Calculated properties

We ran DFT (LDA) on Cs3BrI2 in P4/mmm (+1.5% biaxial strain in the (001) plane) and found that its lowest zone-center optical phonon frequency (negative if imaginary) is 29.20 cm-1.
We ran PET-MAD-S 1.6 (machine-learned potential) on TaZrPt₂Te₈ in P2/m, no. 10 (remark: doubtful: it relaxed to a cell whose proportions differ from the given one's by over 8%) and found that its lowest zone-center optical phonon frequency (negative if imaginary) is -85.41 cm-1.
We ran PET-MAD-S 1.6 (machine-learned potential) on Ti₂CN in P4/mmm, no. 123 (+1.6% strain along the [100] axis, no transverse cell relaxation) and found that its lowest zone-center optical phonon frequency (negative if imaginary) is 247.5 cm-1.
We ran MACE-MPA-0 (machine-learned potential) on HfZr2SiO8 in R-3m and found that its lowest zone-center optical phonon frequency (negative if imaginary) is -298.0 cm-1.
When Co₉Rh in Amm2, no. 38 is calculated with PET-OMat-S (machine-learned potential), the lowest zone-center optical phonon frequency (negative if imaginary) is 130.8 cm-1.
We ran PET-OMat-S (machine-learned potential) on Ta4GeC3 in P-43m and found that its lowest zone-center optical phonon frequency (negative if imaginary) is 80.88 cm-1.
When CdI2-type MgBr2 in P-3m1 is calculated with DFT (LDA), the lowest zone-center optical phonon frequency (negative if imaginary) is 97.65 cm-1.
We ran DFT (LDA) on AlBP₂ in P6̄m2, no. 187 and found that its lowest zone-center optical phonon frequency (negative if imaginary) is -270.3 cm-1.
When VMoN₂ in R3̄m, no. 166 is calculated with DFT-PBEsol, the lowest zone-center optical phonon frequency (negative if imaginary) is 112.3 cm-1.
When Pt2CuAl6 in I4/mmm (+1.5% biaxial strain in the (001) plane) is calculated with MACE-MPA-0 (machine-learned potential), the lowest zone-center optical phonon frequency (negative if imaginary) is 78.88 cm-1.
When Ge₅Si₃ in P3m1, no. 156 (uniaxial [11̄00] strain of +3.6%) is calculated with DFT-PBEsol, the lowest zone-center optical phonon frequency (negative if imaginary) is 49.62 cm-1.
When trigonal Te in P3₁21, no. 152 is calculated with LAK (remark: doubtful: it relaxed to a cell whose proportions differ from the given one's by over 8%), the lowest zone-center optical phonon frequency (negative if imaginary) is 69.12 cm-1.
When PdFe in C2/m, no. 12 is calculated with PET-OMat-S (machine-learned potential), the lowest zone-center optical phonon frequency (negative if imaginary) is 124.6 cm-1.
When Mg2MoAs2F in P-6m2 is calculated with PET-MAD-S 1.6 (machine-learned potential), the lowest zone-center optical phonon frequency (negative if imaginary) is 82.73 cm-1.
We ran DFT (LDA) on ZrTi3O8 in Cmmm (+4.5% shear strain between [100] and [010]) and found that its lowest zone-center optical phonon frequency (negative if imaginary) is -64.99 cm-1.
When RhAl₃ in Pm3̄m, no. 221 (+2% strain along the [111] axis, no transverse cell relaxation) is calculated with DFT-PBEsol, the lowest zone-center optical phonon frequency (negative if imaginary) is 108.1 cm-1.
We ran PET-OMat-S (machine-learned potential) on In₂PSb in P3m1, no. 156 and found that its lowest zone-center optical phonon frequency (negative if imaginary) is 36.52 cm-1.
When a 2D sheet of GeSb₂S₂Te₂ (isotropic in-plane strain of +1.6%) is calculated with rVV10, the lowest zone-center optical phonon frequency (negative if imaginary) is 26.70 cm-1.
We ran PBE+D3(BJ) on InGa3Se3S in P3m1 (at 4 GPa) and found that its lowest zone-center optical phonon frequency (negative if imaginary) is 35.33 cm-1.
When ZrTiO₄ in I4̄m2, no. 119 (+1% (001) biaxial strain) is calculated with DFT-PBE, the lowest zone-center optical phonon frequency (negative if imaginary) is -202.6 cm-1 and the one-third of the trace of the high-frequency dielectric tensor is 5.616.
When YHF₂ in P4/mmm, no. 123 is calculated with DFT-PBE, the lowest zone-center optical phonon frequency (negative if imaginary) is 85.60 cm-1.
We ran SevenNet-0 (machine-learned potential) on NbTiSiGe in Pm, no. 6 and found that its lowest zone-center optical phonon frequency (negative if imaginary) is 81.46 cm-1.
When Co₃Pd₂Ni₃ in Pm, no. 6 is calculated with EAM (force field), the lowest zone-center optical phonon frequency (negative if imaginary) is 72.70 cm-1.
When antifluorite Li₂S in Fm3̄m, no. 225 is calculated with DFT-PBE, the lowest zone-center optical phonon frequency (negative if imaginary) is 320.7 cm-1.
When BVO₄ in I4̄, no. 82 (uniaxial [110] strain of -0.8%) is calculated with DFT-PBEsol, the lowest zone-center optical phonon frequency (negative if imaginary) is 84.52 cm-1, the one-third of the trace of the high-frequency dielectric tensor is 3.562 and the directionally averaged long-wavelength refractive index is 1.887.
When MgSiNSb in P3m1, no. 156 (uniaxial [0001] strain of +2%) is calculated with RPBE, the lowest zone-center optical phonon frequency (negative if imaginary) is 116.3 cm-1.
We ran DFT-PBEsol on InGaAsSb in Pmm2, no. 25 (-1.5% (001) biaxial strain) and found that its lowest zone-center optical phonon frequency (negative if imaginary) is 45.03 cm-1.
We ran AM05 on D022 NbAl₃ and found that its lowest zone-center optical phonon frequency (negative if imaginary) is 176.2 cm-1.
When SrPbZrTiO₆ in Pmm2, no. 25 is calculated with MACE-MPA-0 (machine-learned potential), the lowest zone-center optical phonon frequency (negative if imaginary) is 20.10 cm-1.
We ran DFT (LDA) on TaV₃C₄ in P6̄m2, no. 187 and found that its lowest zone-center optical phonon frequency (negative if imaginary) is 157.1 cm-1.
When SnGe₂SiO₈ in Cmm2, no. 35 is calculated with DFT-PBE, the lowest zone-center optical phonon frequency (negative if imaginary) is 148.2 cm-1.
When GeSn₆C in Pm, no. 6 is calculated with MACE-MPA-0 (machine-learned potential), the lowest zone-center optical phonon frequency (negative if imaginary) is 33.40 cm-1.